DFT results

r²SCAN+rVV10 with HSE06 band edges gives P4/nmm PrOI(001) on F-43m GaAs(100) (remark: 4f levels left out) a VBO (PrOI relative to GaAs) of -2.22 eV and a CBO (PrOI relative to GaAs) of 0.794 eV.
HSE06 + spin-orbit coupling gives AlSb/GaSb on In0.875Ga0.125As(110) a CBO (GaSb relative to AlSb) of -0.0840 eV, a VBO (AlSb relative to GaSb) of -0.419 eV, a computed energy gap of AlSb of 1.18 eV and a computed energy gap of GaSb of 0.672 eV. When the interface of GaSb with AlSb is measured, the conduction band offset is 0.487 eV (AlSb's edge is the higher, 300 K) and the valence band offset is 0.4 eV (in size, superlattice, photoemission).
r²SCAN+rVV10 predicts that NbGe2 (0001)/TaGe2 (0001), lattice match 3 has an ideal work of separation of 4.02 J m-2, a shortest nearest-neighbour distance across the interface of 2.63 angstrom and a contact potential difference Φ(NbGe2) − Φ(TaGe2) of -0.198 eV.
r²SCAN with hybrid band edges predicts that a GaN channel with an amorphous Ca0.6Zr0.4O1.4 dielectric (remark: a learned potential made the glass) has a hole injection barrier of 0.753 eV.
r²SCAN+rVV10 predicts that MgO (110) (rock salt structure) covered by Al (111) (remark: this method failed a lab check: a work of adhesion's change between two substrates) has an ideal work of separation of 2.00 J m-2, an interfacial work of adhesion (bounded above by 2γ of the metal) of 2.00 J m-2 and a contact angle of 19.4 deg.
r²SCAN+rVV10 predicts that Cu (110)/TiO2 (110) [P42/mnm], lattice match 2 has a shortest nearest-neighbour distance across the interface of 1.96 angstrom and an interface dipole barrier of -0.720 eV.
HSE06 + spin-orbit coupling predicts that In0.5625Al0.4375As0.4375P0.5625/In0.5Al0.5As on In0.5625Ga0.4375As(110) has a CBO (In0.5Al0.5As relative to In0.5625Al0.4375As0.4375P0.5625) of -0.0457 eV, a VBO (In0.5625Al0.4375As0.4375P0.5625 relative to In0.5Al0.5As) of -0.117 eV, a computed energy gap of In0.5625Al0.4375As0.4375P0.5625 of 1.56 eV and a computed energy gap of In0.5Al0.5As of 1.39 eV.
r2SCAN gives A15 V3Si in Pm-3n a computed band gap Eg of 0.00 eV. In experiments on V3Si (Pm-3n), the band gap is 0 eV (a metal, no gap).
r²SCAN+rVV10 with HSE06 band edges gives 1L-SnSe/1L-GaSe (remark: this method failed a lab check: barrier for holes) a VBO (GaSe relative to SnSe) of -1.66 eV.
HSE06 + spin-orbit coupling predicts that the junction between Cd0.25Mg0.75Se0.75Te0.25 and Hg0.25Mg0.75Se on a (001) Hg0.25Mg0.75Se substrate has a CBO (Hg0.25Mg0.75Se relative to Cd0.25Mg0.75Se0.75Te0.25) of -0.483 eV and a computed energy gap of Hg0.25Mg0.75Se of 2.11 eV.
r2SCAN predicts that Ga2Si2O7 in P21/c, monoclinic has a net magnetization of 0.00 μ_B/atom.
r²SCAN with HSE06 band edges gives Re/AlAs (001) (remark: this method failed a lab check: a barrier's change between two contacts on one III–V crystal; this method failed a lab check: a barrier's change between two nitrides or other such compounds on Si or Ge) a Schottky barrier height for electrons of 1.07 eV and a Schottky barrier height for holes of 0.919 eV.
r²SCAN+rVV10 predicts that Ti3AlN (100)/WSi2 (001) has an ideal work of separation of 3.57 J m-2, a shortest nearest-neighbour distance across the interface of 2.41 angstrom and a contact potential difference Φ(Ti3AlN) − Φ(WSi2) of -0.394 eV.
r²SCAN+rVV10 predicts that Ni2Si (100)/Li3Sb (100) has a shortest nearest-neighbour distance across the interface of 2.34 angstrom and an interface dipole barrier of 1.99 eV.
r²SCAN+rVV10 with HSE06 band edges gives CaSe (100) on BaSnO3 (100) a VBO (CaSe relative to BaSnO3) of 2.48 eV and a CBO (CaSe relative to BaSnO3) of 2.74 eV.
r²SCAN+rVV10 gives P21/m HfS3(001) on C2/m AlNbO4(001) an ideal work of separation of 0.313 J m-2, a shortest nearest-neighbour distance across the interface of 3.10 angstrom and an interface dipole barrier of -0.189 eV.
r²SCAN+rVV10 predicts that TiB2 (0001)/AlAs (111)A has a shortest nearest-neighbour distance across the interface of 2.48 angstrom and an interface dipole barrier of 1.07 eV.
r2SCAN gives the (100) surface of CuCdGaS3 in Cm (remark: may be polar) a specific surface energy of 0.59 J m-2.
r²SCAN+rVV10 predicts that Rh(111) on YF3(001) (β-YF3 structure) has a separation between the metal and substrate slabs of 2.23 angstrom.
r²SCAN+rVV10 predicts that VP (10-10)/SrAu2O4 (101) has a shortest nearest-neighbour distance across the interface of 1.62 angstrom and an interface dipole barrier of 1.47 eV.
r²SCAN+rVV10 predicts that monoclinic MoO2 (010)/BaCO3 (001) has a shortest nearest-neighbour distance across the interface of 2.82 angstrom and an interface dipole barrier of 0.830 eV.
r²SCAN+rVV10 with HSE06 band edges gives Pm-3m RuAl(111) on I41/a BaMoO4(101) (remark: this method failed a lab check: a barrier's change between two metals on one substrate) a Schottky barrier height for electrons of 1.24 eV and a Schottky barrier height for holes of 4.29 eV.
r²SCAN+rVV10 with HSE06 band edges gives CaF2 (111) on La2Pd2O5 (100) a VBO (CaF2 relative to La2Pd2O5) of -4.41 eV and a CBO (CaF2 relative to La2Pd2O5) of 2.22 eV.
r2SCAN predicts that Mg2VN3 in Cmc21 has an ion-clamped dielectric constant (r²SCAN) of 5.69.